Computed values

At the MS0 level, Mg2STe [Cm] shows an enthalpy of formation of -1.22 eV/atom.

At the DFT (PBEsol) level, Ag3Zr2Hf [I4/mmm] shows an enthalpy of formation of -0.05 eV/atom.

At the DFT (PBEsol) level, Co2Sc4Li [R-3m] shows an enthalpy of formation of -0.14 eV/atom.

At the DFT (PBEsol) level, CoPt2NiSc4 [R-3m] shows an enthalpy of formation of -0.83 eV/atom.

At the hybrid DFT (HSE06) level, Sn2Ru [Fm-3m] shows an enthalpy of formation of -0.10 eV/atom.

At the hybrid DFT (HSE06) level, Hg2Mg3S4Te [Imm2] shows an enthalpy of formation of -0.94 eV/atom.

At the r2SCAN+rVV10 level, SnNbS2Se2 [C2/m] (remark: doubtful: it includes the strain energy of another functional's geometry) shows an enthalpy of formation of -0.75 eV/atom.

At the RPA@r2SCAN level, Fe5W [P-62m] (remark: doubtful) shows an enthalpy of formation of 0.16 eV/atom.

At the DFT (PBEsol) level, Ga6PtSr [P4/mmm] shows an enthalpy of formation of -0.52 eV/atom.

At the DFT (PBEsol) level, RbMg4As3 [P4/mmm] shows an enthalpy of formation of -0.63 eV/atom.

According to DFT (PBEsol), Al3CuPtIr [Cmmm] has an enthalpy of formation of -0.71 eV/atom.

According to MACE-MPA-0 (machine-learned potential), RuNi3Co4 [P2/m] has an enthalpy of formation of 0.09 eV/atom.

At the DFT-LDA level, a sheet of WMoS4 (remark: doubtful: it includes the strain energy of another functional's geometry) shows an enthalpy of formation of -1.01 eV/atom.

According to DFT (r2SCAN), LaPtPb2 [P4/nmm] (remark: doubtful: it includes the strain energy of another functional's geometry) has an enthalpy of formation of -0.72 eV/atom.

According to DFT (r2SCAN), ZrNbTi2Si4 [Pmmm] has an enthalpy of formation of -0.47 eV/atom.

At the hybrid DFT (HSE06) level, Pd2TiHfGe4 [P4mm] shows an enthalpy of formation of -0.55 eV/atom.

At the DFT (r2SCAN) level, Al3Cu5Ru4 [P3m1] shows an enthalpy of formation of -0.14 eV/atom.

At the hybrid DFT (HSE06) level, Co4PtFe [Pmm2] (remark: doubtful: it includes the strain energy of another functional's geometry) shows an enthalpy of formation of -0.20 eV/atom.

According to MACE-MPA-0 (machine-learned potential), Cd6Zn3BeS2Te8 [P1] has an enthalpy of formation of -0.50 eV/atom.

According to PBE+U, V2CrCs2O8 [Pba2] has an enthalpy of formation of -2.30 eV/atom.

According to hybrid DFT (HSE06), TaTe3Se [Ama2] has an enthalpy of formation of -0.38 eV/atom.

According to hybrid DFT (HSE06), Sn2Sr [C2/m] (remark: doubtful: it includes the strain energy of another functional's geometry) has an enthalpy of formation of -0.53 eV/atom.

According to BLYP, Hf5C4N [Immm] (remark: doubtful: it includes the strain energy of another functional's geometry) has an enthalpy of formation of -1.23 eV/atom.

According to PET-OMat-S (machine-learned potential), ReTiSe4 [P2/m] (remark: doubtful: it includes the strain energy of another functional's geometry) has an enthalpy of formation of -0.59 eV/atom.